First-principles data

Compound & Symmetry & System & Theory & Remark & Result \\
\hline
TaWSe$_{2}$Te$_{2}$ & P3m1, trigonal & neutral Ta vacancy (next to 6 Se), 36 atoms/cell & HSE & doubtful: the cells may differ in a second way, such as a distortion that only some of them made, so their differences needn't come from the stated change & density of states within about 0.4 eV of the Fermi energy 0.305 states/eV per atom \\
SrMgNiGa & R3m, rhombohedral & neutral Ni-on-Mg antisite, 32 atoms/cell & GGA-PBEsol & - & density of states within about 0.4 eV of the Fermi energy 0.666 states/eV per atom \\
Ti$_{6}$ZnTe$_{2}$ & P$\bar{6}$2m, hexagonal & (10$\bar{1}$0) surface plane, film thickness 18.3 Å & GGA-PBEsol & - & workfunction 3.7 eV \\
Ti2Ni & Fd-3m & In substituting for Ti (6-fold site), 1 in 16 & r2SCAN+rVV10 & - & density of states within about 0.4 eV of the Fermi energy 1.155 states/eV per atom \\